At the transition-state theory on RPBE//r2SCAN+rVV10 level, the reaction Cl* + H* → HCl(g) (recombinative desorption) at the two atoms of one dimer (Ge-Cl and Ge-H) on otherwise bare Si$_{0.5}$Ge$_{0.5}$(001)-2×1 surface, biaxially strained by −2.0% to match the in-plane lattice of Si (2.36 nm² simulation cell) (remark: r2SCAN+rVV10 missed its lab check on barriers; one random arrangement of the alloy; the products lie above the transition state; the reference surface relaxed to a lower form) shows a log10 of the rate coefficient for crossing the barrier, in s⁻¹, at 400 °C of 2.1, a log10 of the rate coefficient for crossing the barrier, in s⁻¹, at 600 °C of 4.6, a log10 of the rate coefficient for crossing the barrier, in s⁻¹, at 800 °C of 6.3 and a log10 of the rate coefficient for crossing the barrier, in s⁻¹, at 1000 °C of 7.4.
At the LAK on r2SCAN geometries level, a Ga atom (bonded to 5 O; to 4 O without the defect; 3.01 Å from the defect) at interstitial H (charge -1; as a hydroxyl; nearest metals Ga at 2.5 Å, In at 2.6 Å, In at 2.9 Å, Ga at 3.0 Å and In at 3.1 Å) in indium gallium oxide (amorphous, 3 In per 1 Ga) (remark: such values missed their lab check; a learned potential made the glass; metals trap two of the electrons, and in HSE06 such forms are almost never as stable as charge +1) shows a ⁷¹Ga quadrupolar coupling constant C_Q of 9.8 MHz.
At the DFT (r2SCAN) level, a substrate-free layer, 0.51 nm thick, parallel to the (100) plane of NiSi (nickel monosilicide) (space group Pnma) (8 atomic planes, Si termination top and bottom, bulk-truncated d$_{12}$(Si–Ni) = 0.87 Å, 300 K, I ∥ [001]) (remark: not checked against measurements) shows a width-normalised ballistic conductance for a chemical potential shift of -0.2 eV of 6.95 G₀/nm, a width-normalised ballistic conductance for a chemical potential shift of -0.1 eV of 6.78 G₀/nm, a width-normalised ballistic conductance for a chemical potential shift of +0.1 eV of 4.09 G₀/nm and a width-normalised ballistic conductance for a chemical potential shift of +0.2 eV of 4.53 G₀/nm.
At the DFT-PBEsol level, wurtzite ZnO (space group P63mc) shows a minimum principal value of the onsite force-constant tensor Φ$_{ii}$ of the oxygen atom of 12.1 eV/Å², an on-site IFC of O (intermediate axis) of 12.6 eV/Å² and an on-site IFC of O (stiffest axis) of 12.6 eV/Å².
According to DFT (r2SCAN), Li$_{2}$PtH$_{2}$ (space group Immm) (lattice parameters a < b < c) has an a-axis lattice constant of 3.025 angstrom, a unit-cell edge length b of 3.233 angstrom and a cell parameter along the c axis of 10.056 angstrom.
According to DFT (r2SCAN), a Si dangling bond (backed by three O) near the interface of SiO2 on Si(001) (model 2) (2.6 Å into the amorphous SiO2 from interface 1, total charge 0, reaction: Si-H + HF → Si-F + H2) (remark: one path at one site in one model; not checked against measurements) has a relative energy of the initial configuration (zero: neutral passivated defect alone + gaseous HF) of -0.26 eV, an energy at the top of the reaction barrier, taking the isolated uncharged passivated site plus HF in vacuum as zero of 1.26 eV, a final-state energy relative to the isolated neutral passivated site and gas-phase HF of -1.52 eV and a reaction energy at infinite separation of reactants and products of -1.52 eV.
At the HSE06 on r2SCAN geometries level, an O atom (bonded to 1 In, 1 Ga and 2 Zn at 1.91 to 2.25 Å) in amorphous InGaZnO4 (defect-free, quenched sample 4) (remark: such values missed their lab check; a learned potential made the glass) shows a C_Q(¹⁷O) of 3.54 MHz.
According to DFT (r2SCAN), Mo self-diffusion along the Σ19 (116)[1-10] symmetric tilt grain boundary in bcc Mo (remark: this method missed its lab check) has a Mo vacancy migration energy along [1-10] of 0.58 eV, a Mo vacancy migration energy along [33-1] of 2.11 eV and a molybdenum self-interstitial migration barrier, [1-10] direction of 0.74 eV.
According to ωB97M-V/SMD//B3LYP-D4 with 12 explicit outer waters and a learned potential's vibrations, the aqueous conversion of [YF3(H2O)4] (capped trigonal prismatic, singlet) to [YF3(H2O)5] (dodecahedral, singlet) (atom balance closed with H2O(liq)) (remark: not checked against measurements; unsure by about 10 kJ/mol) has a standard-state Gibbs free energy change (25 °C) of 0.0 kJ/mol.
At the non-spin-polarized r2SCAN+rVV10//rev-vdW-DF2 level, the dissociation step *CHCHO → *HCO + *CH on the (111) facet of Rh (remark: the same calculation in rev-vdW-DF2 missed its lab check; these minima needn't be the lowest) shows a forward energy barrier measured from the nearest reactant-side minimum along the reaction path of 0.538 eV and a reverse E$_{a}$ from the product-side minimum next to the TS of 0.875 eV.
According to one-shot HSE06 on r2SCAN+rVV10 orbitals and geometries, a cubic HfO$_{2}$ (111) slab model (space group P-43m, 4 cation layers, no substrate) (unpassivated, symmetry enforced) (remark: not checked against measurements; keeps its phase only while its symmetry is held; the k-mesh can miss a band edge) has an electron affinity χ referenced to the bulk CBM on the side with the higher vacuum level of 2.33 eV and an electron affinity measured from the bulk E$_{C}$ to the lower of the two surface vacuum levels of 2.29 eV.
At the PBE0-D3(BJ) level, gaseous Cu(hfac)2(SMe2) (hfac: hexafluoroacetylacetonato) shows a distance from the central Cu to the ligand O atom of 1.937 angstrom, a distance from the central Cu to the ligand S atom of 2.649 angstrom, an IAO atomic charge at the Cu centre of 1.30 e and a QTAIM atomic charge q(Cu) at the central atom of 1.26 e.
According to transition-state theory on r2SCAN+rVV10, a single Ir adatom on the Ir_0.75Zr_0.25 surface alloy on Ir(111) (alloyed in the top layer only) (remark: not checked against measurements; functionals disagree on its spin; the added element's arrangement is assumed) has a site-to-site jump frequency per path along the easiest direction at 25 °C of 0.020 s⁻¹, a site-to-site jump frequency per path along the easiest direction at 100 °C of 12 s⁻¹, a site-to-site jump frequency per path along the easiest direction at 250 °C of 19000 s⁻¹ and a site-to-site jump frequency per path along the easiest direction at 400 °C of 1.1e+06 s⁻¹.
At the transition-state theory on HSE06-D3(BJ)//r2SCAN+rVV10 level, the reaction [C2H3O2]* + Ru(EtCp)(dmpd) → dmpd* + [C2H3O2]Ru(EtCp) (Ru(EtCp)(dmpd) = (2,4-dimethylpentadienyl)(ethylcyclopentadienyl)ruthenium) at a full inhibitor layer of acetic acid (bound by AcOH + NH2* → C2H3O2* + NH3; 4.3 per nm²) on amorphous Si3N4 with 4.3 NH2 and 4.3 NH per nm² (1.16 nm² cell, gas at 10 Pa) (remark: not checked against measurements; from a constrained structure, not a true saddle; its edge-sharing tetrahedra may be unusually reactive; one patch of a glass that a learned potential made; the final products' energy is unknown; the slab has a lower form; with estimated vibrations) shows a common logarithm of the net per-site reaction rate in s⁻¹ at 150 °C, competition from other reactions ignored of -59.3, a common logarithm of the net per-site reaction rate in s⁻¹ at 250 °C, competition from other reactions ignored of -48.1 and a common logarithm of the net per-site reaction rate in s⁻¹ at 350 °C, competition from other reactions ignored of -40.5.
According to rev-vdW-DF2, CHOH adsorbed on Al/Ni-terminated NiAl(110) has an adsorbate net charge from Bader charge analysis of -1.12 e, a work function shift on adsorption at 1 adsorbate per 0.94 nm² of -0.39 eV and a highest adsorbate normal-mode frequency (harmonic approximation) of 3515 1/cm.
At the r2SCAN+rVV10 level, the reaction SiH2Cl2(g) → SiH2Cl* + Cl* (dissociative adsorption) at the two atoms of one dimer (bare Si and bare Si) on H-precovered Si(001)-(2×1), reaction site excepted, with one As atom in the subsurface directly under the site (2.36 nm² simulation cell) shows a new Si-Si bond length in the product of 2.34 angstrom and a d(Cl-Si) of the new bond, product of 2.09 angstrom.